Simulation summary

r2SCAN+rVV10 run on BPSG with an atomic ratio B:P:Si = 3:2:14 (modeled as Si28B6P4O75), reaction B-O + HBr → B-Br + H-O of one molecule with one B-O bond, a single B–O bond of 1.37 Å picked for a low-lying TS, where the attacked B has 3 O neighbours and the leaving O has 1 B and 1 Si, inclined at 118° to the bond, in the reacted structure (remark: the glass is a bond-switching model; the attacked bond doesn't fully break) finished: net Bader charge of the boron atom under attack = 2.25 e, Bader effective charge of the departing O atom = -1.52 e, net atomic charge of the molecule's Br from Bader analysis = -0.62 e, atoms-in-molecules (AIM) net charge of the transferred hydrogen = 0.69 e
r2SCAN+rVV10 run on SiBCN (amorphous, 8 at% H, model formula Si28B24N54C8H10), reaction B-C + HBr → B-Br + H-C of one molecule with one B-C bond, at one 1.61 Å bond picked for a low transition state and for a low product, with the attacked B bonded to 2 N and 1 C, and the leaving C to 4 B at angles of 109°, 111° and 118° to the bond, in the product (remark: the glass is a bond-switching model) finished: net Bader charge of the boron atom under attack = 2.12 e, Bader effective charge of the departing C atom = -1.93 e, net atomic charge of the molecule's Br from Bader analysis = -0.61 e, atoms-in-molecules (AIM) net charge of the transferred hydrogen = 0.01 e
r2SCAN+rVV10 run on borosilicate glass with a 4:15 molar ratio of boron to silicon (model composition Si30B8O72), reaction B-O + HCl → B-Cl + H-O of one molecule with one B-O bond, post-reaction structure for one representative 1.36 Å bond, target B linked to 3 O, leaving-group O linked to 1 B and 1 Si at 143° to that bond (remark: the glass is a bond-switching model) finished: net Bader charge of the boron atom under attack = 2.33 e, Bader effective charge of the departing O atom = -1.45 e, net atomic charge of the molecule's Cl from Bader analysis = -0.73 e, atoms-in-molecules (AIM) net charge of the transferred hydrogen = 0.66 e